DFT results

Crystal, Space group, System, Theory, Calculated E_g [eV]
InAl₃Sb₄, Fmmm, -, HSE06, 0.00
ZrMn4In, F-43m, spins parallel, PBEsol, 0.00